Simulation summary

At the MN15-L level, SrMg2Sb2 (I4/mmm) shows a median energy of the optical transitions of 3.210 eV.
At the MACE-MPA-0 (machine-learned potential) level, BeCdSn2SbAs3 (Cm) shows a shear modulus (Hill average) of 20.06 GPa, a Young's modulus (Hill average) of 53.45 GPa, a highest zone-centre vibration of the computed cell of 477.5 cm⁻¹, an energy of mixing from BeCdSn2As4 and BeCdSn2Sb4 in the I-42m structure of 8.722 meV/atom, a Poisson's ratio (Hill average) of 0.332 and a longitudinal speed of sound in a polycrystal of 3.844 km/s.